amorphous InGaZnO₄ quenched at 3 K/ps, O atom (bonded to 2 Ga and 1 Zn; 3.80 Å from the defect) at interstitial H (charge +1; as a hydroxyl; nearest metals Zn at 2.4 Å, In at 2.6 Å, In at 2.7 Å, In at 2.8 Å and In at 2.8 Å)
functional: LAK on r2SCAN geometries
remark: such values missed their lab check; a learned potential made the glass; the sign means little, as η is near 1
¹⁷O quadrupolar coupling constant C_Q: 2.39 MHz